When BaSi6 (space group Im-3m) is calculated with DFT-r2SCAN, the calculated band gap is 0.00 eV. When WSrBa2O6 (space group Pn-3, No. 201) is calculated with DFT-r2SCAN, the electrons per atom (filled shells, Ba 5p) is 5.9, the band centre from the valence band top (filled shells, Ba 5p) is -10.93 eV, the electrons per atom (filled shells, W 5d) is 3.0, the band centre from the valence band top (filled shells, W 5d) is -3.74 eV, the electrons per atom (filled shells, O 2p) is 5.1 and the band centre from the valence band top (filled shells, O 2p) is -1.69 eV. When Co6NbTi5 (space group Immm, No. 71) is calculated with DFT-r2SCAN, the magnetisation is 0.47 T and the spin polarisation at Fermi level is 71 %. We ran DFT-r2SCAN on TaCrMn (space group Imma) and found that its mean Bader charge (Ta) is 0.71 e, its mean Bader charge (Cr) is -0.21 e and its mean Bader charge (Mn) is -0.51 e. We ran DFT-r2SCAN on NiCu4Zn3 (space group C2/m) and found that its nearest neighbours (Ni–Cu) is 2.52 Å, its nearest neighbours (Cu–Cu) is 2.53 Å, its nearest neighbours (Cu–Zn) is 2.54 Å and its nearest neighbours (Zn–Zn) is 2.56 Å. When Bi2Ti7 (space group P-62m, No. 189) is calculated with DFT-r2SCAN, the colour CIELAB (L*) is 78, the colour CIELAB (a*) is 1, the colour CIELAB (b*) is 4 and the colour CIELAB (C*) is 4. When TlSbP2S6 (space group P2_1, No. 4) is calculated with r2SCAN+rVV10, the gap slope with pressure is -175 meV/GPa, the calculated gap slope with log volume is 3.65 eV, the calculated least direct gap slope with log volume is 3.50 eV and the hydrostatic bulk modulus is 20.9 GPa. When Zr4GeSb7 (space group Pm) is calculated with DFT-r2SCAN, the volume is 23.5 Å³/atom. When C5H4BF3N2O3 (space group Pca21) is calculated with r2SCAN+rVV10, the field gradient Vzz (B) is 0.44 ×10²¹ V/m², the field gradient's asymmetry (B) is 0.12, the quadrupole coupling size (B) is 0.435 MHz and the highest NQR line (B) is 0.218 MHz. We ran DFT-r2SCAN on GdCr2Al20 (space group Fd-3m) and found that its plasma frequency is 2.95 eV, its rms Fermi velocity is 3.65 ×10⁵ m/s, its resistivity times mean free path is 23.5 ×10⁻¹⁶ Ω m² and its spin polarisation of current is -4 %. We ran DFT-r2SCAN on CuNa2KO2 (space group I4mm, No. 107) and found that its mean Bader basin volume (K) is 21.2 Å³, its mean Bader basin volume (Na) is 9.0 Å³, its mean Bader basin volume (Cu) is 22.3 Å³ and its mean Bader basin volume (O) is 19.5 Å³. When AgVF5 (space group C2/c) is calculated with r2SCAN+U, the nearest neighbours (V–F) is 1.77 Å and the nearest neighbours (Ag–F) is 2.41 Å.